Computed values

formula	symmetry	functional	result
Ba$_3$In$_3$Ga	C2/m, no. 12	r²SCAN	unscreened plasma frequency 2.43 eV; rms electron group velocity at E$_F$ 4.11 ×10⁵ m/s; ρ$_{0λ}$ product 35.6 ×10⁻¹⁶ Ω m²; lowest Drude plasma frequency 1.02 eV; plasma frequency along the direction where it is highest 3.74 eV; product of bulk resistivity and mean free path (ρ$_{0λ}$) along the optimal axis 15.5 ×10⁻¹⁶ Ω m²
Sc$_2$Mg	I4/mmm, no. 139	r²SCAN	local magnetic moment on Sc 0.38 μ_B
Ti$_4$V$_2$Al$_3$N$_3$	C2/c, no. 15	r²SCAN	average volume per atom 12.5 Å^3/atom
C$_7$H$_7$NO$_2$S	P2$_1$/c, no. 14	r²SCAN	r²SCAN energy gap without spin-orbit interaction 2.15 eV
Ti$_3$Sb$_2$(PO$_4$)$_6$	R3, no. 146	r²SCAN	average QTAIM charge of Ti 2.44 e; average QTAIM charge of Sb 2.10 e; average QTAIM charge of P 3.89 e; average QTAIM charge of O -1.45 e
CdZnSeS	P3m1	r²SCAN	Pugh's ratio B/G 2.87; longitudinal elastic wave velocity (v$_l$) 4.26 km s⁻¹; v$_t$ 2.08 km s⁻¹; average elastic wave velocity v$_m$ 2.34 km s⁻¹; Debye temperature 241 K; minimal lattice thermal conductivity (k$_{min}$) 0.56 W m-1 K-1
ScP2O7	P21	r²SCAN	V$_{zz}$(Sc) -1.16 ×10²¹ V/m²; Sc quadrupolar asymmetry parameter η$_Q$ 0.88; absolute value of the nuclear quadrupole coupling constant of scandium 6.15 MHz; position of the highest-frequency peak in the scandium NQR spectrum 1.21 MHz
CrSi	P4/nmm	r²SCAN	Fermi-level DOS projected onto Cr 3d orbitals (per eV per Cr atom) 0.51; Fermi-level DOS projected onto Si 3p orbitals (per eV per Si atom) 0.054
KNaOsF$_6$	P312, no. 149	r²SCAN	saturation magnetic polarisation J$_s$ 0.15 T
C$_{15}$H$_{12}$F$_3$N$_3$	P$\bar{1}$, no. 2	r2SCAN+rVV10	E$_f$ -0.21 eV/atom
ScCoNiP$_2$	I$\bar{4}$m2, no. 119	r²SCAN	bulk modulus K 170 GPa
Ta$_5$W$_4$Ru	P4/mmm, no. 123	r²SCAN	Bader volume averaged over Ta sites 14.4 Å³; Bader volume averaged over W sites 18.7 Å³; Bader volume averaged over Ru sites 18.9 Å³
ScAgGa$_4$	Immm, no. 71	r²SCAN	average volume per atom 17.5 Å^3/atom
PaGeO$_4$Br	C2/m, no. 12	r²SCAN	shortest Ge–O distance 1.73 Å; shortest Pa–O distance 2.09 Å; shortest Pa–Br distance 2.96 Å
CaAu$_3$In$_2$	P6/mmm, no. 191	r²SCAN	E$_f$ -0.41 eV/atom
Sr$_2$NiAuIn$_4$	Amm2, no. 38	r²SCAN	average volume per atom 24.8 Å^3/atom
CsCoNpSe3	Cmcm	r2SCAN+rVV10	CBM effective mass 2.10 m₀
RbKSn2Bi2	P3m1	r2SCAN+rVV10	E$_f$ -0.35 eV/atom
Cs$_2$VI$_5$Cl	Cm, no. 8	r2SCAN+U+rVV10	Cl 3p orbital occupancy per atom 5.5; Cl 3p-band center vs. E$_F$ (occupied states) -3.04 eV
SrRuSb$_2$	P4/nmm, no. 129	r2SCAN+rVV10	ratio of absorption cross-section to particle volume for a small sphere suspended in water at wavelengths of 400 to 700 nm 21 μm²/μm³; ratio of absorption cross-section to particle volume for a small sphere suspended in water at wavelengths of 700 to 1350 nm 5.2 μm²/μm³
Pd$_5$Cu$_4$Ag	P4/mmm, no. 123	r²SCAN	real part ε$_1$ of the complex permittivity for 633 nm light -8.1; ε$_2$ at 633 nm 19
Zr2MoRu5B2	P4/mbm	r²SCAN	density of states at the Fermi energy 0.29 per eV per atom
Lu$_3$CmS$_6$	P2$_1$/m, no. 11	r²SCAN	E$_{hull}$ 0.0 meV per atom; crystal binding energy relative to isolated atoms 5.77 eV/atom; ρ 7.16 g/cc; net magnetisation 0.00 μB per formula unit; formation enthalpy with spin-orbit coupling -2.306 eV/atom
ordered Sr$_{0.5}$Ca$_{0.5}$GaSi	P6$_3$/mmc, no. 194	r²SCAN	average volume per atom 22.7 Å^3/atom